First-principles data

Cd₇BiSe₈ (No. 8), dopants on nearby sites | HSE06 (remark: doubtful: it includes the strain energy of another functional's geometry) | energy of the pair relative to the two isolated defects -0.991 eV
TlMnSbI₆ (No. 149) | PBEsol | lowest ω_opt(Γ) (< 0 if imaginary) 19.00 cm-1
Cd₅Hg₃S₄Se₄ (No. 160), neutral native Hg interstitial, 48 atoms per supercell, pure elements as reference | LDA (remark: doubtful: it includes the strain energy of another functional's geometry) | energy of formation 1.37 eV
Mn₂ZnGa(110) slab (No. 225), 6.2 Å slab | r2SCAN+rVV10 | D(E) averaged from about 0.2 eV below to about 0.2 eV above EF 0.600 states/eV per atom | spin polarization P close to the Fermi level -48.68 % | highest spin moment of any atom 4.115 Bohr magnetons
Sr3SiCl2 (C2/m), S substituting for Cl, 1 in 10 | PET-OMAD-S (machine-learned potential) | ΔE_sub -0.17 eV
Ta2Nb4CN5 (C2/m) | r²SCAN | a 12.23 Å | lattice parameter b 2.987 Å | c 7.584 Å
Nb₅CrCN₅ (No. 6), Bi at the Nb position (site 5 of 5), 1 out of 10 | PBEsol+DMFT (remark: not the ground state) | largest persistent d-electron local moment in the paramagnet 3.318 Bohr magnetons | largest instantaneous d-electron local moment 3.536 Bohr magnetons
iron platinum (FePt) (No. 12), (100) surface plane, 13.0 Å slab | PBEsol | D(E) averaged from about 0.2 eV below to about 0.2 eV above EF 0.842 states/eV per atom | spin polarization P close to the Fermi level -50.25 % | highest spin moment of any atom 2.930 Bohr magnetons
RuNiAl₁₂ (No. 38), neutral Al vacancy (next to 10 Al and 1 Ni), 42 atoms per supercell, pure elements as reference | HSE06 (remark: doubtful: it includes the strain energy of another functional's geometry) | energy of formation -0.46 eV
infinite-layer SrCuO2 (P4/mmm), N substituting for O, 1 in 16 | HSE06 | D(E) averaged from about 0.4 eV below to about 0.4 eV above EF 0.213 states/eV per atom
vanadium aluminum carbide (V₂AlC), (11-20)-oriented film, roughly 7 angstroms thick, using the ordered phase's crystallographic axes | optPBE-vdW | D(E) averaged from about 0.2 eV below to about 0.2 eV above EF 0.749 states/eV per atom
MnHgSe₂(11-20) slab (No. 166), 5.0 Å slab | HSE06 (remark: doubtful: it includes the strain energy of another functional's geometry) | surface energy γ 0.40 J/m^2
Nb5WCN5 (Cm), neutral Nb vacancy (site 1 of 5), 36-atom cell, from the pure elements | HSE06 (remark: doubtful: it includes the strain energy of another functional's geometry) | energy of formation 3.36 eV
BaPdCl₄ (No. 60), Ag at the Pd position, 1 out of 4 | PBEsol+SOC | total magnetic moment per cell 1.005 Bohr magnetons | highest spin moment of any atom 0.333 Bohr magnetons | maximum absolute m_orb over all atomic sites 0.080 Bohr magnetons
In₃Ga₂AlP₄Sb₂ (No. 8) | PET-MAD-S 1.6 (machine-learned potential) | formation energy -0.30 eV per atom
BaFeSi3, (100) film, about 8 Å thick (on the ordered crystal's own axes), with Co for the outermost Fe | r²SCAN | D(E) averaged from about 0.2 eV below to about 0.2 eV above EF 0.676 states/eV per atom
ScZr₂Au₆(010) slab (No. 12), 23.0 Å slab | r²SCAN | surface energy γ 1.03 J/m^2
Ru₆Pt (No. 12), neutral interstitial H atom, 35-atom simulation cell, Ru-rich chemical potentials | r²SCAN | energy of formation 0.19 eV
MgY₃C (No. 221), neutral C vacancy, periodic cell with 40 atoms | LDA | D(E) averaged from about 0.4 eV below to about 0.4 eV above EF 1.069 states/eV per atom
SnSi₂Ge₃(010) slab (No. 36), 10.5 Å slab, dangling bonds saturated with H | PBEsol | ionization potential (IP) 3.83 eV
Sc₆PtSe₂(10-10) slab (No. 189), 6.5 Å slab | HSE06 | work function 3.18 eV
LiCaSb(001) slab (No. 62), 12.3 Å slab | PET-MAD-S 1.6 (machine-learned potential) | surface energy γ 0.78 J/m^2
FePt2Mn (Cmmm) | r²SCAN | polycrystalline longitudinal sound velocity 4.508 km s⁻¹ | polycrystalline transverse sound velocity 2.231 km s⁻¹ | Debye characteristic temperature from elastic data 305.6 K
La2Ag2Sn3 (P21/m), neutral Sn vacancy (6-fold site), 28-atom cell | r²SCAN | average outward displacement of the defect's nearest neighbors -0.250 Å | maximum host-atom displacement 0.322 Å